{"compound": "amorphous InGaZnO_x (In/Ga/Zn molar ratio 4/2/3)", "system": "Zn atom (bonded to 5 O; 3.03 Å from the defect) at interstitial H (charge -1; as H on metal; nearest metals In at 2.0 Å, In at 2.0 Å, In at 2.3 Å, Zn at 3.0 Å and Zn at 3.0 Å)", "method": "r2SCAN", "remark": "not checked against measurements; a learned potential made the glass; usually not the lowest form at this charge; includes a lasting rearrangement of the glass; without the cell's charged background, about 0.2 eV higher per unit of positive charge; with the core hole its sign may differ", "ΔEB(Zn 1s, initial state) with respect to the pristine-film Zn average [eV]": 0.12, "ΔEB(Zn 1s, initial state) with respect to the same site in the defect-free cell [eV]": 0.12}
{"compound": "amorphous InGaZnO4", "system": "Zn atom (bonded to 4 O; 3.13 Å from the defect) at an O vacancy (charge 0; the missing O was bonded to 3 In and 1 Zn; nearest metals In at 1.5 Å, In at 2.0 Å, In at 2.4 Å, Zn at 2.5 Å and Zn at 3.1 Å)", "method": "r2SCAN", "remark": "not checked against measurements; a learned potential made the glass; with the core hole its sign may differ", "ΔEB(Zn 1s, initial state) with respect to the pristine-film Zn average [eV]": 0.27, "ΔEB(Zn 1s, initial state) with respect to the same site in the defect-free cell [eV]": 0.12}
{"compound": "amorphous InGaZnO_x (In/Ga/Zn molar ratio 5/1/6)", "system": "Zn atom (bonded to 4 O; 2.80 Å from the defect) at interstitial H (charge -1; as a hydroxyl; nearest metals Zn at 2.3 Å, Zn at 2.4 Å, Zn at 2.8 Å, Zn at 2.8 Å and In at 2.8 Å)", "method": "r2SCAN", "remark": "not checked against measurements; a learned potential made the glass; it may ionize in a larger cell; metals trap two of the electrons, and in HSE06 such forms are almost never as stable as charge +1; includes a lasting rearrangement of the glass; without the cell's charged background, about 0.2 eV higher per unit of positive charge; with the core hole its sign may differ", "ΔEB(Zn 1s, initial state) with respect to the pristine-film Zn average [eV]": -0.01, "ΔEB(Zn 1s, initial state) with respect to the same site in the defect-free cell [eV]": 0.03}
{"compound": "amorphous InGaZnO_x (In/Ga/Zn molar ratio 1/2/1)", "system": "Zn atom (bonded to 4 O; 3.78 Å from the defect) at an O vacancy (charge 0; the missing O was bonded to 1 In, 2 Ga and 1 Zn; nearest metals Ga at 1.6 Å, In at 1.7 Å, Ga at 2.1 Å, Zn at 2.5 Å and Zn at 3.6 Å)", "method": "r2SCAN", "remark": "not checked against measurements; a learned potential made the glass; with the core hole its sign may differ", "ΔEB(Zn 1s, initial state) with respect to the pristine-film Zn average [eV]": 0.32, "ΔEB(Zn 1s, initial state) with respect to the same site in the defect-free cell [eV]": 0.00}
{"compound": "amorphous InGaZnO_x (In/Ga/Zn molar ratio 10/1/1)", "system": "Zn atom (bonded to 4 O; 2.31 Å from the defect) at interstitial H (charge -1; as H on metal; nearest metals In at 1.7 Å, In at 2.2 Å, Zn at 2.3 Å, Zn at 3.4 Å and In at 3.5 Å)", "method": "r2SCAN", "remark": "not checked against measurements; a learned potential made the glass; usually not the lowest form at this charge; includes a lasting rearrangement of the glass; without the cell's charged background, about 0.2 eV higher per unit of positive charge; with the core hole its sign may differ", "ΔEB(Zn 1s, initial state) with respect to the pristine-film Zn average [eV]": -0.14, "ΔEB(Zn 1s, initial state) with respect to the same site in the defect-free cell [eV]": 0.14}
{"compound": "amorphous In-Ga-Zn oxide (In:Ga:Zn = 2:2:1)", "system": "Zn atom (neighbours O at 1.87, 1.98, 2.02 and 2.03 Å; nearest metal Zn at 3.08 Å), defect-free, quenched sample 1", "method": "r2SCAN", "remark": "not checked against measurements; a learned potential made the glass", "ΔEB(Zn 1s, initial state) with respect to the pristine-film Zn average [eV]": -0.02}
{"compound": "amorphous InGaZnO_x (In/Ga/Zn molar ratio 3/1/2)", "system": "Zn atom (bonded to 4 O; 2.43 Å from the defect) at interstitial H (charge -1; as a hydroxyl; nearest metals Zn at 2.4 Å, Zn at 2.4 Å, In at 2.6 Å, In at 2.7 Å and In at 2.9 Å)", "method": "r2SCAN", "remark": "not checked against measurements; a learned potential made the glass; the structure isn't a minimum in HSE06; it may ionize in a larger cell; metals trap two of the electrons, and in HSE06 such forms are almost never as stable as charge +1; includes a lasting rearrangement of the glass; without the cell's charged background, about 0.2 eV higher per unit of positive charge; with the core hole its sign may differ", "ΔEB(Zn 1s, initial state) with respect to the pristine-film Zn average [eV]": 0.22, "ΔEB(Zn 1s, initial state) with respect to the same site in the defect-free cell [eV]": 0.11}
{"compound": "amorphous InGaZnO_x (In/Ga/Zn molar ratio 1/3/2)", "system": "Zn atom (bonded to 5 O; to 4 O without the defect; 2.65 Å from the defect) at interstitial H (charge -1; as a hydroxyl; nearest metals Ga at 2.4 Å, Ga at 2.5 Å, Zn at 2.6 Å, Zn at 2.7 Å and In at 2.8 Å)", "method": "r2SCAN", "remark": "not checked against measurements; a learned potential made the glass; metals trap two of the electrons, and in HSE06 such forms are almost never as stable as charge +1; without the cell's charged background, about 0.2 eV higher per unit of positive charge; with the core hole its sign may differ", "ΔEB(Zn 1s, initial state) with respect to the pristine-film Zn average [eV]": -0.90, "ΔEB(Zn 1s, initial state) with respect to the same site in the defect-free cell [eV]": -0.15}
{"compound": "amorphous InGaZnO_x (In/Ga/Zn molar ratio 1/3/6)", "system": "Zn atom (bonded to 5 O; to 4 O without the defect; 3.63 Å from the defect) at an O vacancy (charge +2; the missing O was bonded to 1 Ga and 3 Zn; nearest metals Zn at 2.0 Å, Zn at 2.5 Å, Zn at 2.7 Å, Ga at 2.8 Å and Ga at 3.1 Å)", "method": "r2SCAN", "remark": "not checked against measurements; a learned potential made the glass; includes a lasting rearrangement of the glass; without the cell's charged background, about 0.2 eV higher per unit of positive charge; with the core hole its sign may differ", "ΔEB(Zn 1s, initial state) with respect to the pristine-film Zn average [eV]": 0.10, "ΔEB(Zn 1s, initial state) with respect to the same site in the defect-free cell [eV]": 0.01}
{"compound": "amorphous InGaZnO_x (In/Ga/Zn molar ratio 1/1/4)", "system": "Zn atom (bonded to 4 O; 3.96 Å from the defect) at interstitial H (charge -1; as H on metal; nearest metals Ga at 1.5 Å, In at 2.3 Å, Zn at 2.5 Å, Zn at 2.5 Å and Zn at 3.1 Å)", "method": "r2SCAN", "remark": "not checked against measurements; a learned potential made the glass; usually not the lowest form at this charge; includes a lasting rearrangement of the glass; without the cell's charged background, about 0.2 eV higher per unit of positive charge; with the core hole its sign may differ", "ΔEB(Zn 1s, initial state) with respect to the pristine-film Zn average [eV]": -0.08, "ΔEB(Zn 1s, initial state) with respect to the same site in the defect-free cell [eV]": 0.25}
{"compound": "amorphous InGaZnO_x (In/Ga/Zn molar ratio 2/1/3)", "system": "Zn atom (bonded to 4 O; 3.52 Å from the defect) at interstitial H (charge -1; as H on metal; nearest metals Ga at 1.6 Å, Ga at 2.0 Å, Zn at 2.6 Å, Zn at 3.1 Å and In at 3.3 Å)", "method": "r2SCAN", "remark": "not checked against measurements; a learned potential made the glass; usually not the lowest form at this charge; without the cell's charged background, about 0.2 eV higher per unit of positive charge; with the core hole its sign may differ", "ΔEB(Zn 1s, initial state) with respect to the pristine-film Zn average [eV]": -0.10, "ΔEB(Zn 1s, initial state) with respect to the same site in the defect-free cell [eV]": -0.04}
{"compound": "amorphous In-Ga-Zn oxide (In:Ga:Zn = 2:1:2)", "system": "Zn atom (bonded to 4 O; 2.90 Å from the defect) at interstitial H (charge -1; as a hydroxyl; nearest metals Zn at 2.4 Å, In at 2.5 Å, Zn at 2.7 Å, Zn at 2.7 Å and In at 2.9 Å)", "method": "r2SCAN", "remark": "not checked against measurements; a learned potential made the glass; metals trap two of the electrons, and in HSE06 such forms are almost never as stable as charge +1; includes a lasting rearrangement of the glass; without the cell's charged background, about 0.2 eV higher per unit of positive charge; with the core hole its sign may differ", "ΔEB(Zn 1s, initial state) with respect to the pristine-film Zn average [eV]": 0.23, "ΔEB(Zn 1s, initial state) with respect to the same site in the defect-free cell [eV]": 0.22}
{"compound": "amorphous Ga-Zn-O with Ga:Zn = 1:5", "system": "Zn atom (bonded to 4 O; 3.87 Å from the defect) at an O vacancy holding one H (charge +1; as H on metal; the missing O was bonded to 4 Zn; nearest metals Zn at 1.8 Å, Zn at 1.9 Å, Zn at 1.9 Å, Zn at 2.7 Å and Ga at 3.8 Å)", "method": "r2SCAN", "remark": "not checked against measurements; a learned potential made the glass; without the cell's charged background, about 0.2 eV higher per unit of positive charge; with the core hole its sign may differ", "ΔEB(Zn 1s, initial state) with respect to the pristine-film Zn average [eV]": 0.11, "ΔEB(Zn 1s, initial state) with respect to the same site in the defect-free cell [eV]": 0.01}
{"compound": "amorphous Ga-Zn-O with Ga:Zn = 1:2", "system": "Zn atom (bonded to 4 O; 3.82 Å from the defect) at an O vacancy holding one H (charge +1; as H on metal; the missing O was bonded to 2 Ga and 1 Zn; nearest metals Ga at 1.8 Å, Zn at 1.9 Å, Zn at 2.5 Å, Ga at 3.2 Å and Zn at 3.6 Å)", "method": "r2SCAN", "remark": "not checked against measurements; a learned potential made the glass; includes a lasting rearrangement of the glass; without the cell's charged background, about 0.2 eV higher per unit of positive charge; with the core hole its sign may differ", "ΔEB(Zn 1s, initial state) with respect to the pristine-film Zn average [eV]": 0.36, "ΔEB(Zn 1s, initial state) with respect to the same site in the defect-free cell [eV]": 0.18}
{"compound": "amorphous In-Zn-O with In:Zn = 1:1", "system": "Zn atom (bonded to 4 O; 3.11 Å from the defect) at interstitial H (charge -1; as H on metal; nearest metals Zn at 1.6 Å, In at 2.1 Å, In at 2.3 Å, Zn at 2.6 Å and Zn at 3.1 Å)", "method": "r2SCAN", "remark": "not checked against measurements; a learned potential made the glass; usually not the lowest form at this charge; includes a lasting rearrangement of the glass; without the cell's charged background, about 0.2 eV higher per unit of positive charge; with the core hole its sign may differ", "ΔEB(Zn 1s, initial state) with respect to the pristine-film Zn average [eV]": 0.35, "ΔEB(Zn 1s, initial state) with respect to the same site in the defect-free cell [eV]": 0.08}
{"compound": "amorphous In-Zn-O with In:Zn = 5:1", "system": "Zn atom (bonded to 4 O; 3.99 Å from the defect) at an O vacancy holding one H (charge -1; as H on metal; the missing O was bonded to 3 In; nearest metals In at 1.9 Å, In at 2.0 Å, In at 2.4 Å, In at 2.7 Å and Zn at 4.0 Å)", "method": "r2SCAN", "remark": "not checked against measurements; a learned potential made the glass; the structure isn't a minimum in HSE06; it may ionize in a larger cell; metals trap two of the electrons, and in HSE06 such forms are almost never as stable as charge +1; without the cell's charged background, about 0.2 eV higher per unit of positive charge; with the core hole its sign may differ", "ΔEB(Zn 1s, initial state) with respect to the pristine-film Zn average [eV]": 0.30, "ΔEB(Zn 1s, initial state) with respect to the same site in the defect-free cell [eV]": 0.04}